Within DFT (r2SCAN), Pt substituting for Fe (site 4 of 4) in Fe7Co5Ni2 (P4/mmm) (7.14% Pt) is found to have a length of lattice vector a of 2.833 Å, a lattice parameter c of 20.17 Å, an average distance from the impurity site to the 14 nearest atoms of 2.710 Å and a volume change per atom of 0.955 %.